Computed values

formula	system	method	remark	result
amorphous In-Ga-O with In:Ga = 1:5	H on metal at interstitial H (charge -1)	LAK on r²SCAN geometries	such values missed their lab check, which had only other elements; a learned potential made the glass; some sites include a lasting rearrangement of the glass; most sites probably have a lower form	magnitude of the ²H NQCC C_Q, 32-site average 0.073 MHz; min. absolute ²H QCC (C_Q, 32 sites) 0.039 MHz; ²H C_Q magnitude (max. of 32 sites) 0.097 MHz; standard deviation (1σ) of the magnitude of the ²H quadrupolar coupling constant C_Q over 32 sites 0.016 MHz; size of the quadrupole coupling C_Q of ²H, mean over the 14 sites where it's bonded to 1 Ga 0.081 MHz; size of the quadrupole coupling C_Q of ²H, mean over the 6 sites where it's bonded to 2 Ga 0.064 MHz
amorphous Ga-Zn-O with Ga:Zn = 1:2	hydroxyl's H at an O vacancy holding two H (charge +2)	LAK on r²SCAN geometries	such values missed their lab check, which had only other elements; a learned potential made the glass; some sites include a lasting rearrangement of the glass	magnitude of the ²H NQCC C_Q, 7-site average 0.228 MHz; min. absolute ²H QCC (C_Q, 7 sites) 0.149 MHz; ²H C_Q magnitude (max. of 7 sites) 0.288 MHz; standard deviation (1σ) of the magnitude of the ²H quadrupolar coupling constant C_Q over 7 sites 0.060 MHz
a-InGaZnO$_{4}$ (low density, 5.24 g/cc)	hydroxyl's H at interstitial H (charge +1)	DFT (r2SCAN)	such values missed their lab check, which had only other elements; a learned potential made the glass; some sites aren't minima in HSE06; some sites include a lasting rearrangement of the glass	magnitude of the ²H NQCC C_Q, 5-site average for O–H groups bound through O to 1 In and 1 Ga 0.275 MHz; magnitude of the ²H quadrupole coupling constant C_Q (e²qQ/h), mean of 3 sites whose O bonds to 3 Zn 0.269 MHz
amorphous In-Ga-Zn oxide (In:Ga:Zn = 1:2:1)	hydroxyl's H at interstitial H (charge -1; with two electrons trapped on metals)	DFT (r2SCAN)	such values missed their lab check, which had only other elements; a learned potential made the glass; some sites may ionize in a larger cell; most sites include a lasting rearrangement of the glass; most sites are probably less stable than at charge +1	magnitude of the ²H NQCC C_Q, 33-site average 0.252 MHz; min. absolute ²H QCC (C_Q, 33 sites) 0.151 MHz; ²H C_Q magnitude (max. of 33 sites) 0.302 MHz; standard deviation (1σ) of the magnitude of the ²H quadrupolar coupling constant C_Q over 33 sites 0.046 MHz; magnitude of the ²H quadrupole coupling constant C_Q (e²qQ/h), mean of 4 sites whose O bonds to 2 Ga 0.277 MHz; magnitude of the ²H NQCC C_Q, 5-site average for O–H groups bound through O to 1 Ga and 1 Zn 0.265 MHz